{"formula": "bare Rh(111)", "case": "surface Rh atom (bonded to 9 Rh, and to C and Al of the adsorbate; 0.2 Å above the adsorbate-free surface's top heavy atom) beside reacted AlHMe2 (split into C2H6Al (on Rh) and H (on Rh)), coverage 1.01 per nm²", "xc": "PBEsol ΔSCF on r²SCAN+rVV10 geometries", "remark": "its lab check passed, but had no case like this; other products may be lower", "binding energy E_b of the rhodium 3d5/2 level with respect to the Fermi energy after calibration to one experimental line [eV]": 307.13, "binding energy offset of the rhodium 3d5/2 photoemission peak from the substrate's own peak [eV]": -0.09}